First-principles data

Compound; Space group; Case; Functional; Remark; Result
Al4GaP2Sb3; Cm; -; r²SCAN; -; hole effective mass m_h* harmonically averaged over directions 0.235 mₑ
Al3Ge2La3Rh; P-62m; (10-10) slab, 18.7 Å film; mBEEF; doubtful: it includes the strain energy of another functional's geometry; surface formation energy 0.9 J/m^2
GeLi2PbSe4; I-42m; (100) slab, 6.8 Å film; optB86b-vdW; doubtful: it includes the strain energy of another functional's geometry; surface formation energy 0.5 J/m^2
InN4Sc3; Pmmn; Mn_Sc center (site 2 of 3), 1 in 12; DFT-LDA; doubtful: it includes the strain energy of another functional's geometry; substitutional energy 4.3 eV
Pd3PtTe8; P-3m1; -; GGA-PBEsol; -; ΔH_f -0.4 eV/atom
GaHf2Pt9; P4/mmm; Pt_Hf^{×} center, 24-atom cell, from the pure elements; PET-OMat-S (machine-learned potential); -; formation energy E_f 4.7 eV
stannite Cu2CdSnS4; I-42m; Co substituting for Cu, 1 in 8; r2SCAN+rVV10; doubtful: the run may have ended in a false, metastable or unconverged electronic or spin state; "total spin moment m_s of the cell 2.074 μB; max. atomic spin moment m_s 2.063 μB"
C3O9Pb2Sr; C2; -; r²SCAN; -; "mean interatomic distance between lead and its 6 nearest neighbouring atoms 2.607 Å; mean interatomic distance between strontium and its 6 nearest neighbouring atoms 2.495 Å"
MgCd2HgTe4; P3m1; -; MACE-MPA-0+D3(BJ) (machine-learned potential); -; atomic volume 35 Å³/atom
CoIrMn6; P-6m2; Co_Mn^{×} center (site 2 of 2), 24-atom cell; GGA-PBEsol; -; electronic density of states near the Fermi level (within about 0.4 eV) 1.072 states/eV per atom
Al5Ba3; P63/mmc; V_Ba^{×} center (14-fold site), 32-atom cell, Al-rich; HSE; doubtful: it includes the strain energy of another functional's geometry; formation energy E_f 1.5 eV
Au2F8Zn; P21/c; -; HSE; -; "calculated largest E_g near the Fermi energy 3.920 eV; calculated energy of the lowest unoccupied state relative to the highest occupied state 3.920 eV"
CaLa2Zn; P4mm; (110) surface, 5.2 Å film; GGA-PBEsol; -; work function 2.9 eV
monoclinic C5V6; C2/m; (110) slab, 12.5 Å film; vdW-DF-C09; -; electronic density of states near the Fermi level (within about 0.2 eV) 0.601 states/eV per atom
In2Al; C2/c; (001) surface, 13.3 Å film; r²SCAN; -; "mean nearest-neighbour (NN) spacing 2.882 Å; film thickness (nucleus to nucleus) 11.82 Å; shortest interatomic distance 2.731 Å"
cadmium stannate (Cd2SnO4); C2/m; (110) slab, 12.5 Å film; DFT-LDA; -; ionisation energy 6.6 eV
Ca2O7Ru2; Imma; V_Ru^{×} center (site 1 of 2), 44-atom cell, from the pure elements; r2SCAN+D3(BJ)-ATM; doubtful: it includes the strain energy of another functional's geometry; formation energy E_f 8.8 eV
CoIr2; C2/m; -; HSE; doubtful: it includes the strain energy of another functional's geometry; ΔH_f 0.0 eV/atom
NbSe4Y; C2/c; -; r²SCAN; -; "a 8.159 Å; length of lattice vector b 14.15 Å; c 6.439 Å; crystallographic density D_x 5.531 g/cm^3; mean nearest-neighbour (NN) spacing 2.577 Å; β angle of the conventional unit cell 126.5 °"
dibarium silicide (Ba2Si); Pnma; (010) slab, 13.2 Å film; r²SCAN; -; surface formation energy 0.5 J/m^2
S3SeSn2; P-1; -; r2SCAN+D3(BJ); -; calculated bandgap energy 1.1 eV
Mo3Nb2; R-3m; B_i^{×} center, 35-atom cell; GAM; -; electronic density of states near the Fermi level (within about 0.4 eV) 0.560 states/eV per atom
Cd3S5Zn2; C2; P_S center (site 2 of 3), 6.67% P; HSE; -; "calculated largest E_g near the Fermi energy 2.139 eV; calculated energy of the lowest unoccupied state relative to the highest occupied state 0.000 eV"
MoSe3SnTe; Pm; -; rev-vdW-DF2; -; ΔH_f -0.2 eV/atom